Computed values

Crystal, Space group, Case, Method, Remark, Result
B₄CO₄, -, "thin film exposing the (110) face, thickness ≈ 12 Å, indices referred to the ordered cell, S substituted for the outermost O", DFT-r2SCAN, -, electron affinity χ 3.88 eV
Ni7GaAs2, I4/mmm, "P substituting for As, 1 in 10", MACE-MPA-0 (machine-learned potential), -, substitution energy E_sub -0.88 eV
orthorhombic Mn₅Ga₆, Immm, "(001)-oriented surface, 11.8 Å slab", HSE12, doubtful: it includes the strain energy of another functional's geometry, surface energy γ 0.56 J m-2
monoclinic SrLaY₂Co, P2/m, "Sc-for-La substitution (Sc_La), 1/6 substitution", DFT-PBEsol, -, substitution energy E_sub 0.08 eV
orthorhombic Mo₂S₃Se, Pmc2₁, "freestanding sheet, layer number N = 1", HSE06+D3, doubtful, E_vac − E_VBM 6.38 eV
hexagonal ScPo (scandium polonide), P6₃/mmc, "(11-20)-oriented surface, 8.0 Å slab", sX-LDA, doubtful: this k-mesh is coarse for a metal, E_vac − E_VBM 3.71 eV
tetragonal SrZrPt₂, P4/mmm, -, DFT-r2SCAN, -, mean atomic volume 21.8 Å³/atom
rhombohedral La₃MoO₆, R-3, "neutral vacancy on the O sublattice (V_O) (next to 1 Mo), simulation box of 40 atoms", HISS, not the ground state, theoretical maximum bandgap in the neighbourhood of the Fermi energy 2.050 eV; theoretical HOMO-LUMO energy gap ΔEHL 2.050 eV; total spin magnetic moment of the cell 12 Bohr magnetons; largest atomic spin magnetic moment 2.093 Bohr magnetons
triclinic Ti₂Sn₃SSe₉, P1, "Br-for-Se substitution (Br_Se) (site 6 of 9), 1/18 substitution", N12, -, electronic DOS in a window of about ±0.4 eV centered on the Fermi energy 0.332 states/eV per atom
trigonal FeCo₅Pd₂, P3m1, "(11-20)-oriented surface, 6.4 Å slab", HSE12, "doubtful: the cells may be in different spin or electronic states, so their differences needn't come from the stated change", electron work function 4.32 eV
tetragonal CaMg₂Cu₂, I4/mmm, "neutral interstitial Cu (Cuᵢ), simulation box of 25 atoms", HSE12s, -, electronic DOS in a window of about ±0.4 eV centered on the Fermi energy 0.391 states/eV per atom
MnFe₂PdNi₂, -, "thin film exposing the (110) face, thickness ≈ 7 Å, indices referred to the ordered cell, V substituted for the outermost Mn", DFT-PBEsol, doubtful, electron work function 4.57 eV
CuCd2GaS4, Cm, -, r2SCAN+D3(BJ)-ATM, -, mean atomic volume 21.6 Å³/atom
tetragonal WMo, P4/nmm, "(100)-oriented surface, 4.4 Å slab", DFT-HSE06, -, electron work function 4.55 eV
tetragonal In₄Sb₃Se, I-42m, "Bi-for-Sb substitution (Bi_Sb) (site 2 of 2), 1/12 substitution", r2SCAN+rVV10+SOC, -, electronic DOS in a window of about ±0.4 eV centered on the Fermi energy 0.293 states/eV per atom
monoclinic In₆GaAs₇, Cm, "Te-for-As substitution (Te_As) (site 3 of 7), 1/21 substitution", DFT-HSE06, doubtful, substitution energy E_sub 0.61 eV
cubic MgCe, Pm-3m, "neutral vacancy on the Mg sublattice (V_Mg), simulation box of 32 atoms", DFT-PBEsol, doubtful, electronic DOS in a window of about ±0.4 eV centered on the Fermi energy 5.194 states/eV per atom
hexagonal La₅Pb₃S, P6₃/mcm, "neutral vacancy on the S sublattice (V_S), simulation box of 36 atoms", DFT-HSE06, -, electronic DOS in a window of about ±0.4 eV centered on the Fermi energy 0.543 states/eV per atom
monoclinic BaAs₂P, C2/m, "(001)-oriented surface, 9.0 Å slab", DFT-HSE06, -, nearest-neighbor distance averaged over all atoms 2.567 angstrom; separation of the film's two opposite outermost atomic planes 7.998 angstrom; minimum atomic pair distance r_min 2.272 angstrom
Sr₂V₂O₇ (strontium pyrovanadate), -, "thin film exposing the (110) face, thickness: approx. 12 Å, indexing: ordered cell", SOGGA, -, theoretical E_gap 3.37 eV
triclinic SnGe₂SiTe₅S₃, P1, -, MACE-MPA-0+D3(BJ) (machine-learned potential), -, E_form -0.17 eV/atom
YFeIrSi2, I-4m2, "Mn substituting for Fe, 1 in 5", SCAN+rVV10, doubtful: it includes the strain energy of another functional's geometry, substitution energy E_sub -0.30 eV
tetragonal Ta₃Mo, I4/mmm, "(100)-oriented surface, 6.9 Å slab", DFT (LDA), doubtful: it includes the strain energy of another functional's geometry, surface energy γ 3.08 J m-2
monoclinic YScHf₂P₄, P2/m, -, DFT-HSE06, -, electronic DOS in a window of about ±0.4 eV centered on the Fermi energy 0.278 states/eV per atom
tetragonal Sc₂V₂Ge₂N, I4/mmm, -, PBEsol+DMFT, -, maximum PM-phase persistent d-shell moment 0.454 Bohr magnetons; maximum instantaneous local moment of a d shell 1.890 Bohr magnetons
orthorhombic LiAlSe₂ (lithium aluminum selenide), Pna2₁, "(010)-oriented surface, 12.4 Å slab", PET-OMAD-S+D3(BJ) (machine-learned potential), -, surface energy γ 0.72 J m-2
trigonal CoRe₂O₈, P-3, "neutral vacancy on the Re sublattice (V_Re), 33-atom host supercell, chemical potentials taken from the elemental phases", rev-vdW-DF2, -, energy of formation 10.41 eV
Ba3Sc2WO9, P-3m1, "neutral O vacancy (next to 2 Sc), 30-atom cell, from the pure elements", r2SCAN+rVV10, -, energy of formation 6.44 eV
rhombohedral Mg₄Ag₃Ge, R-3m, -, DFT (LDA), doubtful: it includes the strain energy of another functional's geometry, E_form -0.24 eV/atom
GaSO3H, P-1, -, DFT-HSE06, -, theoretical E_gap 5.81 eV
tetragonal SrCa₂Au₃, P4/mmm, "(110)-oriented surface, 10.3 Å slab", DFT-HSE06, -, electron work function 2.66 eV
rhombohedral Mg₂InCr₃S₈, R-3m, "Cu-for-Mg substitution (Cu_Mg), 1/4 substitution", DFT-PBEsol, not the ground state, theoretical HOMO-LUMO energy gap ΔEHL 0.000 eV